DFT results

[LAK on r²SCAN geometries] amorphous In-Zn oxide (In:Zn = 1:3), O atom (bonded to 4 Zn; 1.65 Å from the defect) at interstitial H (charge +1; as a hydroxyl; nearest metals Zn at 2.3 Å, Zn at 2.4 Å, Zn at 2.4 Å, Zn at 2.6 Å and Zn at 2.6 Å) (remark: such values missed their lab check; a learned potential made the glass): quadrupole coupling C_Q of ¹⁷O = 1.48 MHz
[PBEsol] FCC Ir (111)/C40 NbSi₂ (0001) heterostructure, listed from the bottom up, matched at 3:1 surface cells, strained by up to 0.9%, close-packed rows parallel (remark: the same calculation in r2SCAN missed its lab check; an idealized interface): work of adhesion (between the lower Ir and the upper NbSi2) = 5.40 J/m²
[HSE06 on r²SCAN geometries] amorphous oxide with a metal composition of In:Ga:Zn = 1:3:6, O atom (bonded to 3 Zn; 2.68 Å from the defect) at an O vacancy (charge +2; the missing O was bonded to 1 Ga and 3 Zn; nearest metals Zn at 2.2 Å, Ga at 2.5 Å, Zn at 2.6 Å, Zn at 2.7 Å and Zn at 3.4 Å) (remark: such values missed their lab check; a learned potential made the glass): quadrupole coupling C_Q of ¹⁷O = 4.48 MHz
[LC-ωPBE-D3(BJ)/SMD//B3LYP-D4] the aqueous cleavage of the Si-O bond of SiF3-OSi(OH)3 (a cluster model of SiO2) by water (helped by H2SO4), 3 further explicit waters, etchant at 1 mol/L, its parts already together, associative path (remark: this method missed its lab check): Gibbs energy barrier at 25 °C (largest rise from the reactants or any minimum reached first) = 47.1 kJ/mol, log10 of the Eyring rate per bond in s⁻¹ (25 °C, 1 mol/L of preassociated etchant) = 4.5